HISS + one-dimensional multiphonon theory with HSE06 coupling gives iridium substituting for gallium in gallium nitride (net spin 1 μB at charge +1 and 2 μB at charge 0) (remark: the carrier changes its orbital on the way; from an extrapolated curve; other routes probably dominate; such values missed their lab check badly, and real capture can be far faster) a direct MPE electron capture cross section at 300 K (initial charge +1) of 7.2e-19 cm² and a direct MPE hole capture cross section at 300 K (initial charge 0) of 1.8e-21 cm². HSE06 + one-dimensional multiphonon theory predicts that a pair made of phosphorus substituting for carbon and a missing silicon atom in 4H-silicon carbide (on the hexagonal site of Si and the quasi-cubic site of C, net spin 0 μB at charge -1 and 1 μB at charge -2, in a metastable form at charge -2) (remark: the same atoms are lower as another defect; such values missed their lab check badly, and real capture can be far faster) has a direct MPE electron capture cross section at 300 K (initial charge -1) of 8.6e-17 cm², a direct MPE electron capture cross section at 150 K (initial charge -1) of 2.9e-17 cm², a direct MPE electron capture cross section at 450 K (initial charge -1) of 1.3e-16 cm², an electron capture coefficient Cn at 300 K by direct multiphonon capture, initial charge state -1 of 1.7e-09 cm³/s and a local Arrhenius activation energy of the electron-capture cross-section σn at about 300 K, trap charge -1 before capture of 0.03 eV. r²SCAN + one-dimensional multiphonon theory with HSE06 coupling gives vanadium substituting for silicon in beta-silicon nitride (net spin 2 μB at charge -1 and 3 μB at charge -2) (remark: other routes probably dominate; such values missed their lab check badly, and real capture can be far faster) a direct MPE electron capture cross section at 300 K (initial charge -1) of 5.8e-21 cm². HISS + one-dimensional multiphonon theory with HSE06 coupling predicts that Hg on Si's site in zinc-blende SiGe (F-43m) (an ordered alloy, net spin 2 μB at charge 0 and 1 μB at charge -1) (remark: the spin is unsure; the carrier changes its orbital on the way; from an extrapolated curve; other routes probably dominate; such values missed their lab check badly, and real capture can be far faster) has a direct MPE hole capture cross section at 300 K (initial charge -1) of 6e-17 cm². HSE06 + one-dimensional multiphonon theory predicts that a missing oxygen atom in corundum (alumina) (net spin 1 μB at charge +1 and 0 μB at charge 0) (remark: other routes probably dominate; such values missed their lab check badly, and real capture can be far faster) has a direct MPE electron capture cross section at 300 K (initial charge +1) of 1.5e-20 cm², a direct MPE electron capture cross section at 150 K (initial charge +1) of 8.6e-21 cm², a direct MPE electron capture cross section at 450 K (initial charge +1) of 6.4e-20 cm², an electron capture coefficient Cn at 300 K by direct multiphonon capture, initial charge state +1 of 2.9e-13 cm³/s and a local Arrhenius activation energy of the electron-capture cross-section σn at about 300 K, trap charge +1 before capture of 0.06 eV. r²SCAN + one-dimensional multiphonon theory with HSE06 coupling gives bromine substituting for oxygen in monoclinic hafnium oxide (P21/c) (on the O site with 3 Hf neighbours at a mean 2.08 Å, net spin 0 μB at charge +3 and 1 μB at charge +2) (remark: it has rearranged away from the named sites; one charge is never the lowest (negative U); from an extrapolated curve; other routes probably dominate; such values missed their lab check badly, and real capture can be far faster) a direct MPE electron capture cross section at 300 K (initial charge +3) of 4.3e-16 cm². HISS + one-dimensional multiphonon theory with HSE06 coupling predicts that carbon substituting for oxygen in β-gallium oxide (C2/m) (on the O site with 3 Ga neighbours at a mean 1.91 Å, net spin 1 μB at charge +3 and 0 μB at charge +2, in a metastable form at charge +3) (remark: it has rearranged away from the named sites; one charge is never the lowest (negative U); other routes probably dominate; such values missed their lab check badly, and real capture can be far faster) has a direct MPE electron capture cross section at 300 K (initial charge +3) of 5.3e-18 cm². DD-r²SCAN + one-dimensional multiphonon theory with HSE06 coupling predicts that a tin-vacancy complex in silicon (net spin 1 μB at charge -1 and 0 μB at charge -2) (remark: it has rearranged away from the named sites; other routes probably dominate; such values missed their lab check badly, and real capture can be far faster) has a direct MPE electron capture cross section at 300 K (initial charge -1) of 4e-18 cm². HSE06 + one-dimensional multiphonon theory gives a pair made of beryllium substituting for aluminum and a missing aluminum atom in aluminum nitride (net spin 0 μB at charge 0 and 1 μB at charge -1) (remark: the spin is unsure; may be a broken-symmetry spin state; other routes probably dominate; such values missed their lab check badly, and real capture can be far faster) a direct MPE hole capture cross section at 300 K (initial charge -1) of 1e-15 cm², a direct MPE hole capture cross section at 150 K (initial charge -1) of 1.2e-15 cm², a direct MPE hole capture cross section at 450 K (initial charge -1) of 1.2e-15 cm², a hole capture coefficient Cp at 300 K by direct multiphonon capture, initial charge state -1 of 9.4e-09 cm³/s and an activation energy of the hole capture cross section near 300 K for charge state -1 of 0.01 eV. HISS + one-dimensional multiphonon theory with HSE06 coupling predicts that a pair made of hafnium substituting for silicon and a missing oxygen atom in alpha-quartz silica (P3221) (net spin 1 μB at charge +1 and 0 μB at charge 0) (remark: one charge is never the lowest (negative U); such values missed their lab check badly, and real capture can be far faster) has a direct MPE hole capture cross section at 300 K (initial charge 0) of 5.4e-20 cm². DD-r²SCAN + one-dimensional multiphonon theory with HSE06 coupling predicts that gold substituting for indium in indium phosphide (net spin 3 μB at charge +1 and 2 μB at charge 0) (remark: the spin is unsure; such values missed their lab check badly, and real capture can be far faster) has a direct MPE hole capture cross section at 300 K (initial charge 0) of 3.8e-14 cm². HISS + one-dimensional multiphonon theory with HSE06 coupling predicts that iridium substituting for gallium in IGZO (P2/m) (with its cations ordered, net spin 1 μB at charge +1 and 2 μB at charge 0) (remark: other routes probably dominate; depends on where the coupling is taken; such values missed their lab check badly, and real capture can be far faster) has a direct MPE hole capture cross section at 300 K (initial charge 0) of 1.8e-20 cm². DD-r²SCAN + one-dimensional multiphonon theory with HSE06 coupling predicts that interstitial Zn in diamond-cubic Ge (Fd-3m) (net spin 0 μB at charge +2 and 1 μB at charge +1) (remark: other routes probably dominate; such values missed their lab check badly, and real capture can be far faster) has a direct MPE hole capture cross section at 300 K (initial charge +1) of 7.6e-21 cm². HSE06 + one-dimensional multiphonon theory predicts that a missing oxygen atom in bixbyite yttrium oxide (net spin 0 μB at charge +2 and 1 μB at charge +1) (remark: other routes probably dominate; such values missed their lab check badly, and real capture can be far faster) has a direct MPE electron capture cross section at 300 K (initial charge +2) of 1.1e-18 cm², a direct MPE electron capture cross section at 150 K (initial charge +2) of 1.3e-19 cm², a direct MPE electron capture cross section at 450 K (initial charge +2) of 9.5e-18 cm², an electron capture coefficient Cn at 300 K by direct multiphonon capture, initial charge state +2 of 1.7e-11 cm³/s and a local Arrhenius activation energy of the electron-capture cross-section σn at about 300 K, trap charge +2 before capture of 0.12 eV. HSE06 + one-dimensional multiphonon theory gives aluminum substituting for indium in c-indium oxide (on the In site with 6 O neighbours at a mean 2.18 Å, net spin 1 μB at charge +1 and 0 μB at charge 0, in a metastable form at charge +1) (remark: the host also self-traps holes; from an extrapolated curve; such values missed their lab check badly, and real capture can be far faster) a direct MPE hole capture cross section at 300 K (initial charge 0) of 5.3e-16 cm², a direct MPE hole capture cross section at 150 K (initial charge 0) of 3.3e-16 cm², a direct MPE hole capture cross section at 450 K (initial charge 0) of 6.9e-16 cm², a hole capture coefficient Cp at 300 K by direct multiphonon capture, initial charge state 0 of 2.8e-09 cm³/s and an activation energy of the hole capture cross section near 300 K for charge state 0 of 0.02 eV. r²SCAN + one-dimensional multiphonon theory with HSE06 coupling predicts that manganese substituting for zinc in zinc oxide (net spin 3 μB at charge +2 and 4 μB at charge +1) (remark: one charge would lose its carrier to a band; from an extrapolated curve; other routes probably dominate; such values missed their lab check badly, and real capture can be far faster) has a direct MPE electron capture cross section at 300 K (initial charge +2) of 1.4e-18 cm².